Calculated properties

When the aqueous reaction [Hg(H2O)6]2+ + C10H12N2O84- ⇄ [Hg(C10H12N2O8)(H2O)]2- + 5 H2O (ligand, in any protonation state: ethylenediaminetetraacetate) is calculated with r²SCAN-D4/SMD//B3LYP-D4 with no outer waters (remark: the same calculation in ωB97M-V/SMD missed its lab check; the method's mean absolute error on like measurements is 10.1 log units), the log stability constant (log₁₀ K) at 25 °C is 46.0.
When the aqueous equilibrium [Cd(C2H8N2)(H2O)4]²⁺ + C2H8N2 ⇌ [Cd(C2H8N2)2(H2O)2]²⁺ + 2 H2O (ligand, in any protonation state: ethylenediamine) is calculated with ωB97M-V/SMD//B3LYP-D4 with 12 explicit outer waters plus a DLPNO-CCSD(T) correction found without them (remark: the same calculation in ωB97M-V/SMD missed its lab check; the method's mean absolute error on like measurements is 2.3 log units; a structure keeps a stray imaginary mode), the log stability constant (log₁₀ K) at 25 °C is 7.9.
We ran PBE0-D3(BJ)/SMD//B3LYP-D4 with 12 explicit outer waters on the complexation equilibrium [Pt(H2O)4]²⁺ + Br⁻ ⇌ [PtBr(H2O)3]⁺ + H2O in water (remark: the same calculation in ωB97M-V/SMD missed its lab check; the method's mean absolute error on like measurements is 3.3 log units) and found that its log stability constant (log₁₀ K) at 25 °C is 5.2.
We ran ωB97M-V/SMD//B3LYP-D4 with no outer waters on the reaction [Bi(NO3)(H2O)7]²⁺ + NO3⁻ ⇌ [Bi(NO3)2(H2O)4]⁺ + 3 H2O in aqueous solution (ligand, in any protonation state: nitrate) (remark: this method missed its lab check; the method's mean absolute error on like measurements is 9.3 log units) and found that its log stability constant (log₁₀ K) at 25 °C is 2.6 and its standard molar Gibbs energy of reaction at 25 °C is -14.9 kJ/mol.
When the aqueous complexation reaction [Fe(C6H5N3)(H2O)5]3+ + C6H5N3 = [Fe(C6H5N3)2(H2O)4]3+ + H2O (ligand, in any protonation state: benzotriazole) is calculated with ωB97M-V/SMD//B3LYP-D4 with 12 explicit outer waters (remark: this method missed its lab check; the method's mean absolute error on like measurements is 2.5 log units), the log stability constant (log₁₀ K) at 25 °C is 1.4 and the standard molar Gibbs energy of reaction at 25 °C is -8.1 kJ/mol.
We ran r²SCAN-D4/SMD//B3LYP-D4 with no outer waters on the complex formation equilibrium [Co(C2H8N2)(H2O)4]³⁺ + C2H8N2 ⇄ [Co(C2H8N2)2(H2O)2]³⁺ + 2 H2O in aqueous medium (ligand, in any protonation state: ethylenediamine) (remark: the same calculation in ωB97M-V/SMD missed its lab check; the method's mean absolute error on like measurements is 10.1 log units) and found that its log stability constant (log₁₀ K) at 25 °C is 24.8.
When the aqueous equilibrium [Ce(H2O)8]³⁺ + CH4N2O ⇌ [Ce(CH4N2O)(H2O)7]³⁺ + H2O (ligand, in any protonation state: urea) is calculated with PBE0-D3(BJ)/SMD//B3LYP-D4 with no outer waters (remark: the same calculation in ωB97M-V/SMD missed its lab check; the method's mean absolute error on like measurements is 10.0 log units), the log stability constant (log₁₀ K) at 25 °C is 1.0.
We ran PBE0-D3(BJ)/SMD//B3LYP-D4 with 12 explicit outer waters on the reaction [Pd(C2H4NO2)(H2O)2]⁺ + C2H4NO2⁻ ⇌ [Pd(C2H4NO2)2] + 2 H2O in aqueous solution (ligand, in any protonation state: glycinate) (remark: the same calculation in ωB97M-V/SMD missed its lab check; the method's mean absolute error on like measurements is 3.3 log units) and found that its log stability constant (log₁₀ K) at 25 °C is 13.5.
We ran ωB97M-V/SMD//B3LYP-D4 with 12 explicit outer waters on the aqueous reaction [Y(H2O)8]3+ + C2H4O7P24- ⇄ [Y(C2H4O7P2)(H2O)4]- + 4 H2O (ligand, in any protonation state: 1-hydroxyethane-1,1-diphosphonate) (remark: this method missed its lab check; the method's mean absolute error on like measurements is 2.5 log units) and found that its log stability constant (log₁₀ K) at 25 °C is 14.8 and its standard molar Gibbs energy of reaction at 25 °C is -84.4 kJ/mol.
We ran ωB97M-V/C-PCM//B3LYP-D4 with no outer waters on the ligand exchange reaction [V(H2O)6]³⁺ + H2PO4⁻ → [V(H2PO4)(H2O)5]²⁺ + H2O in water (ligand, in any protonation state: phosphate) (remark: the same calculation in ωB97M-V/SMD missed its lab check) and found that its log stability constant (log₁₀ K) at 25 °C is 19.1.
We ran PBE0-D3(BJ)/SMD//B3LYP-D4 with 12 explicit outer waters on the aqueous-phase conversion of [Mn(H2O)6]³⁺ to [Mn(C4H4O6)(H2O)4]⁺ by uptake of C4H4O6²⁻ and loss of 2 H2O (ligand, in any protonation state: L-tartrate) (remark: the same calculation in ωB97M-V/SMD missed its lab check; the method's mean absolute error on like measurements is 3.3 log units) and found that its log stability constant (log₁₀ K) at 25 °C is 11.5.
When coordination of the H2PO4⁻ anion to [Cd(H2PO4)(H2O)5]⁺ in water to yield neutral [Cd(H2PO4)2(H2O)4] and release one H2O (ligand, in any protonation state: phosphate) is calculated with PBE0-D3(BJ)/SMD//B3LYP-D4 with no outer waters (remark: the same calculation in ωB97M-V/SMD missed its lab check; the method's mean absolute error on like measurements is 10.0 log units), the log stability constant (log₁₀ K) at 25 °C is 7.8.
We ran ωB97M-V/SMD//B3LYP-D4 with no outer waters on the reaction [Ce(C5H7O2)(H2O)7]²⁺ + C5H7O2⁻ ⇌ [Ce(C5H7O2)2(H2O)4]⁺ + 3 H2O in aqueous solution (ligand, in any protonation state: acetylacetonate) (remark: this method missed its lab check; the method's mean absolute error on like measurements is 9.3 log units) and found that its log stability constant (log₁₀ K) at 25 °C is 11.1 and its standard molar Gibbs energy of reaction at 25 °C is -63.4 kJ/mol.
When the aqueous equilibrium [Cu(C3H4N2)2]⁺ + C3H4N2 ⇌ [Cu(C3H4N2)3]⁺ (ligand, in any protonation state: imidazole) is calculated with LC-ωPBE-D3(BJ)/SMD//B3LYP-D4 with no outer waters (remark: the same calculation in ωB97M-V/SMD missed its lab check; the method's mean absolute error on like measurements is 10.4 log units), the log stability constant (log₁₀ K) at 25 °C is -0.8.
We ran PBE0-D3(BJ)/SMD//B3LYP-D4 with 12 explicit outer waters on the ligand-exchange equilibrium [Co(H2O)6]²⁺ + C6H15NO3 ⇌ [Co(C6H15NO3)(H2O)2]²⁺ + 4 H2O in water (ligand, in any protonation state: triethanolamine) (remark: the same calculation in ωB97M-V/SMD missed its lab check; the method's mean absolute error on like measurements is 3.3 log units) and found that its log stability constant (log₁₀ K) at 25 °C is 9.7.
We ran PBE0-D3(BJ)/SMD//B3LYP-D4 with no outer waters on the aqueous equilibrium [Ce(H2O)9]⁴⁺ + SO4²⁻ ⇌ [Ce(SO4)(H2O)7]²⁺ + 2 H2O (ligand, in any protonation state: sulfate) (remark: the same calculation in ωB97M-V/SMD missed its lab check; the method's mean absolute error on like measurements is 10.0 log units) and found that its log stability constant (log₁₀ K) at 25 °C is 22.8.